[PET-OMat-S (machine-learned potential)] CoPtMn2 in I-4m2, tetragonal: elastic constant C44 = 90.44 GPa, Poisson's ratio (Hill average) = 0.291
[SevenNet-0 (machine-learned potential)] AgAlSe2 in P4_2/m, tetragonal: elastic constant C44 = 1.52 GPa, Poisson's ratio (Hill average) = 0.238, longitudinal speed of sound in a polycrystal = 1.742 km/s, transverse speed of sound in a polycrystal = 1.021 km/s, elastic Debye temperature = 104.1 K
[MACE-MPA-0 (machine-learned potential)] AlNiO3 in R3c, rhombohedral: elastic constant C44 = 63.02 GPa, Poisson's ratio (Hill average) = 0.330, longitudinal speed of sound in a polycrystal = 7.521 km/s, transverse speed of sound in a polycrystal = 3.790 km/s, elastic Debye temperature = 604.8 K
[PET-OMat-S (machine-learned potential)] CoNi5 in P-62m, hexagonal: elastic constant C44 = 65.35 GPa, Poisson's ratio (Hill average) = 0.312, longitudinal speed of sound in a polycrystal = 5.867 km/s, transverse speed of sound in a polycrystal = 3.068 km/s, elastic Debye temperature = 462.1 K
[PET-OMAD-S (machine-learned potential)] Cs2Rb2Mg4Sb3As in I4mm, tetragonal, on the lattice of Cs2K2Mg4Sb3As: elastic constant C44 = 8.09 GPa, Poisson's ratio (Hill average) = 0.271, longitudinal speed of sound in a polycrystal = 3.098 km/s, transverse speed of sound in a polycrystal = 1.736 km/s, elastic Debye temperature = 180.5 K
[MACE-MPA-0 (machine-learned potential)] RuRh2Ga3 in P4/mmm, tetragonal: elastic constant C44 = 77.86 GPa, Poisson's ratio (Hill average) = 0.319, longitudinal speed of sound in a polycrystal = 5.368 km/s, transverse speed of sound in a polycrystal = 2.770 km/s, elastic Debye temperature = 383.4 K
[PET-OMat-S (machine-learned potential)] InAlPSb in P3m1: elastic constant C44 = 19.67 GPa, Poisson's ratio (Hill average) = 0.308, Vickers hardness (empirical estimate) = 3.231 GPa, longitudinal speed of sound in a polycrystal = 4.195 km/s, transverse speed of sound in a polycrystal = 2.211 km/s, elastic Debye temperature = 242.6 K
[PET-OMat-S (machine-learned potential)] Y3MnO in P4/mbm, tetragonal: elastic constant C44 = 41.74 GPa, Poisson's ratio (Hill average) = 0.312, longitudinal speed of sound in a polycrystal = 4.592 km/s, transverse speed of sound in a polycrystal = 2.399 km/s, elastic Debye temperature = 284.5 K
[SevenNet-0 (machine-learned potential)] Hf5Mn4Ru in P4/mmm, tetragonal: elastic constant C44 = 2.62 GPa, Poisson's ratio (Hill average) = 0.461
[MACE-MPA-0 (machine-learned potential)] Al2CuAgO4 in P-6m2, hexagonal: elastic constant C44 = 35.14 GPa, Poisson's ratio (Hill average) = 0.308
[MACE-MPA-0 (machine-learned potential)] TlSb2 in P6/mmm, hexagonal: elastic constant C44 = 11.89 GPa, Poisson's ratio (Hill average) = 0.408, longitudinal speed of sound in a polycrystal = 2.578 km/s, transverse speed of sound in a polycrystal = 1.015 km/s, elastic Debye temperature = 110.5 K
[MACE-MPA-0 (machine-learned potential)] 6H-SiC in P63mc: elastic constant C44 = 136.7 GPa, Poisson's ratio (Hill average) = 0.203, Vickers hardness (empirical estimate) = 24.39 GPa, longitudinal speed of sound in a polycrystal = 11.73 km/s, transverse speed of sound in a polycrystal = 7.159 km/s, elastic Debye temperature = 1073 K; vs measured: C44 163 GPa (6H), Poisson's ratio 0.16 (α (mainly 6H), ceramic, hot-pressed, Al-based sintering aid, ultrasonic wave speeds), Knoop hardness 2480 kgf/mm², or 24.32 GPa (6H), longitudinal speed of sound 13260 m/s (6H, 300 K), Debye temperature 1200 K (6H, 300 K); SiC (phase not stated): transverse speed of sound 7.27 km/s
[PET-OMat-S (machine-learned potential)] Nb2CrRh in P4/mmm: elastic constant C44 = 49.19 GPa, Poisson's ratio (Hill average) = 0.384, longitudinal speed of sound in a polycrystal = 5.500 km/s, transverse speed of sound in a polycrystal = 2.384 km/s, elastic Debye temperature = 321.0 K
[DFT (r2SCAN)] K2MnF4 in I4/mmm: elastic constant C44 = 14.06 GPa, largest spin moment on one atom = 4.607 μB, Poisson's ratio (Hill average) = 0.319, longitudinal speed of sound in a polycrystal = 5.053 km/s, transverse speed of sound in a polycrystal = 2.606 km/s, elastic Debye temperature = 342.4 K; vs measured: ordered moment 4.54 μB (K2NiF4 type, single crystal, for Mn, 4.2 K, neutron scattering)
[SevenNet-l3i5 (machine-learned potential)] CoNiV2Sb4 in P-3m1, trigonal: elastic constant C44 = 70.08 GPa, Poisson's ratio (Hill average) = 0.376
[SevenNet-0 (machine-learned potential)] U2PN2 in P-3m1, trigonal: elastic constant C44 = 83.25 GPa, Poisson's ratio (Hill average) = 0.299, longitudinal speed of sound in a polycrystal = 4.589 km/s, transverse speed of sound in a polycrystal = 2.455 km/s, elastic Debye temperature = 322.4 K
[PET-MAD-S 1.6 (machine-learned potential)] SrMgAg5 in I-4m2, tetragonal: elastic constant C44 = 19.28 GPa, Poisson's ratio (Hill average) = 0.319, longitudinal speed of sound in a polycrystal = 3.528 km/s, transverse speed of sound in a polycrystal = 1.818 km/s, elastic Debye temperature = 220.6 K
[DFT-PBEsol] SrCu2GeTe4 in I-42m: elastic constant C44 = 2.31 GPa, Poisson's ratio (Hill average) = 0.418
[DFT-PBEsol] Co2LiSi in Fm-3m, cubic, on the lattice of Co2FeSi: elastic constant C44 = 110.0 GPa, largest spin moment on one atom = 0.000 μB, Poisson's ratio (Hill average) = 0.197, longitudinal speed of sound in a polycrystal = 6.684 km/s, transverse speed of sound in a polycrystal = 4.106 km/s, elastic Debye temperature = 612.7 K
[PET-OMat-S (machine-learned potential)] MnCo3Ni12 in P4/mmm, tetragonal: elastic constant C44 = 130.4 GPa, Poisson's ratio (Hill average) = 0.286, longitudinal speed of sound in a polycrystal = 5.899 km/s, transverse speed of sound in a polycrystal = 3.231 km/s, elastic Debye temperature = 483.4 K
[SevenNet-l3i5 (machine-learned potential)] Nb2MoCrN4 in P-6m2, hexagonal: elastic constant C44 = 12.98 GPa, Poisson's ratio (Hill average) = 0.430, longitudinal speed of sound in a polycrystal = 6.821 km/s, transverse speed of sound in a polycrystal = 2.385 km/s, elastic Debye temperature = 366.7 K
[MACE-MPA-0 (machine-learned potential)] ZrWNbC3 in P3m1, trigonal: elastic constant C44 = 201.2 GPa, Poisson's ratio (Hill average) = 0.289, longitudinal speed of sound in a polycrystal = 7.550 km/s, transverse speed of sound in a polycrystal = 4.115 km/s, elastic Debye temperature = 605.0 K
[SevenNet-0 (machine-learned potential)] BaMgAg2As2O8 in P-3, trigonal: elastic constant C44 = 24.87 GPa, Poisson's ratio (Hill average) = 0.333, longitudinal speed of sound in a polycrystal = 4.450 km/s, transverse speed of sound in a polycrystal = 2.225 km/s, elastic Debye temperature = 306.0 K
[PET-OMat-S (machine-learned potential)] TaIr2Al5 in I4/mmm, tetragonal, on the lattice of TaCo2Al5: elastic constant C44 = 135.9 GPa, Poisson's ratio (Hill average) = 0.288, longitudinal speed of sound in a polycrystal = 6.002 km/s, transverse speed of sound in a polycrystal = 3.273 km/s, elastic Debye temperature = 452.4 K